bare a-HfO2, reaction Mo(CO)6 → MoC6O6* (in which its C bonds to the surface's O), 1.19 nm² surface unit cell, gas-phase pressure of 10 Pa by transition-state theory on HSE06-D3(BJ)//r2SCAN+rVV10 (remark: r2SCAN+rVV10 missed its lab check on sticking probabilities; one patch of a glass that a learned potential made) => lg(k/s⁻¹) for the reaction starting from the adsorbed state, 250 °C 7.7